DFT results

crystal	space group	case	theory	result
Ni₂GeTe₅	R3̄m, #166	-	r2SCAN+rVV10	net magnetic moment 0.00 μB/atom
CoPd₅Pb₂Bi₂Se₄	P1, #1	double counting: fixed, bands: pbesol, kelvin: 600	PBEsol+DMFT at 600 K with a fixed double counting	magnetic ions' share of the states at the poorer edge of the gap by DMFT, taken as 0 if there is no gap or a wide band sets it 0.00 %
Ni₂PtO₄	Pbam, #55	-	r2SCAN+U	density 8.46 g/cm³; energy above competing phases 21 meV/atom
GaCrS₃	Pnma, #62	-	the learned potential PET-OMATPES, at its own relaxed structure and not DFT's	volume in a learned potential, at its own relaxed structure 20.80 Å³ per atom; formation energy in a learned potential, at its own relaxed structures -0.987 eV per atom; energy above rivals in a learned potential, at its own relaxed structures -20 meV per atom